DFT results

compound	symmetry	case	functional	remark	result
CuFeCoGe2	No. 51	-	r²SCAN	doubtful: the cells may be in different spin or electronic states, so their differences needn't come from the stated change	bulk modulus B0 187 GPa
MgV2Se4	No. 12	-	PBEsol	-	electronic DOS in a window of about ±0.2 eV centered on the Fermi energy 0.505 states/eV per atom
Ba2As	No. 225	(110) surface, 13.6 Å film	vdW-DF2	-	electronic DOS in a window of about ±0.2 eV centered on the Fermi energy 1.236 states/eV per atom
Pb2CdSSe2	No. 44	(100) surface, 10.3 Å film	PBEsol	-	surface energy per unit area 0.58 J m⁻²
Pb5Cd2Se2Te5	No. 8	substitutional As impurity at the Te site (site 4 of 5), 1 in 15	LDA	doubtful: the cells may differ in a second way, such as a distortion that only some of them made, so their differences needn't come from the stated change	calculated maximum gap around the Fermi energy 0.254 eV
LiScC2O6	R-3	-	HSE06	-	length of lattice vector a 4.728 Å; lattice parameter c 15.46 Å
IrNiAg5	Cm	-	LDA	-	electronic DOS in a window of about ±0.4 eV centered on the Fermi energy 0.820 states/eV per atom
Nb2Ni	No. 140	(100) surface, 12.3 Å film	HSEsol	-	work function Φ 3.63 eV
rock-salt SrPo	-	-	HSE06	-	calculated maximum gap around the Fermi energy 2.246 eV; calculated energy separation between the highest filled and lowest empty states 2.246 eV
LaNiZn	P-62m	-	PBEsol+DMFT	-	maximum long-time d-shell magnetic moment in the paramagnetic phase 0.050 μ_B; largest equal-time local magnetic moment of any d shell 0.988 μ_B; mass enhancement m*/m 1.108
MgTi2Ga2	No. 127	(100) surface, 10.4 Å film	r2SCAN+rVV10	doubtful: it includes the strain energy of another functional's geometry	surface energy per unit area 2.10 J m⁻²
TiGeO4	No. 119	-	PBEsol	-	calculated bandgap energy 2.48 eV
Fe8Al3	No. 166	(10-11) surface, 3.4 Å film	PBEsol	-	surface energy per unit area 2.66 J m⁻²
CuAlGe	No. 216	(110) surface, 4.1 Å film	LDA	-	electronic DOS in a window of about ±0.2 eV centered on the Fermi energy 0.314 states/eV per atom
ZrSnPtS6	Cm	neutral Zr vacancy, 36-atom cell, from the pure elements	HSE06	doubtful: it includes the strain energy of another functional's geometry	defect formation enthalpy ΔHf 8.26 eV
MgSc5Se6	No. 12	-	r2SCAN+rVV10	-	electronic DOS in a window of about ±0.4 eV centered on the Fermi energy 0.532 states/eV per atom
CaF2-type NiSi2	-	-	LDA	-	electronic DOS in a window of about ±0.4 eV centered on the Fermi energy 0.292 states/eV per atom
ScSbSeTe2	-	2D sheet	PBEsol	-	E_vac − E_CBM 4.29 eV
BaPdZnAl	No. 160	(11-20) surface, 6.5 Å film	HSE06	doubtful: it includes the strain energy of another functional's geometry	surface energy per unit area 0.69 J m⁻²
CoPtIr2Ge2Si6	No. 6	-	PET-OMat-S (machine-learned potential)	-	S-wave velocity of the polycrystalline material 1.677 km/s; Debye temperature derived from elastic moduli 226.6 K
V4AuAsN2	No. 187	(11-20) surface, 6.0 Å film	WC	doubtful: it includes the strain energy of another functional's geometry	surface energy per unit area 2.20 J m⁻²
RhAsS	No. 198	(001) surface, 5.8 Å film	HSE06	-	E_vac − E_CBM 4.44 eV
InTaO4	No. 30	neutral Ta-on-In antisite, 24-atom cell, from the pure elements	LDA	doubtful: it includes the strain energy of another functional's geometry	defect formation enthalpy ΔHf -0.98 eV
VMo	No. 227	(110) surface, 17.2 Å film	v2-sregTM	-	calculated bandgap energy 0.00 eV
Sc6RhTe2	No. 157	neutral Sc-on-Te antisite, 27-atom cell, from the pure elements	mBEEF	doubtful: it includes the strain energy of another functional's geometry	defect formation enthalpy ΔHf 3.36 eV
IrRhNi2	No. 119	substitutional Pd impurity at the Rh site, 1 in 9	r²SCAN	-	energy of substitution 0.53 eV
Mg2Cd4Se5Te	No. 1	-	r²SCAN	-	length of lattice vector a 4.354 Å; unit-cell parameter b 7.545 Å; lattice parameter c 11.48 Å
Ni2Cu13	No. 2	(100) surface, 8.1 Å film	HSE06	-	calculated bandgap energy 0.00 eV
Ba3Sr3Bi2SbCl3	No. 8	-	HSE06	-	harmonic mean of the directional hole effective masses 0.549 mₑ; Hill-averaged shear modulus GH 6.65 GPa; Young's modulus E in the Hill approximation 17.53 GPa; enthalpy of mixing ΔH_mix from the R3m end members BaSrSbCl and BaSrBiCl -0.877 meV per atom; ν (Hill average) 0.319; longitudinal acoustic velocity (polycrystalline average) 2.305 km/s
Hf6HgBi2	No. 189	-	HISS	-	electronic DOS in a window of about ±0.4 eV centered on the Fermi energy 0.402 states/eV per atom
HfV3C4	No. 166	(11-20) surface, 6.0 Å film	PBEsol	-	electronic DOS in a window of about ±0.2 eV centered on the Fermi energy 0.504 states/eV per atom
SrMgAg2Ga2	No. 164	-	r²SCAN	-	formation energy -0.33 eV/atom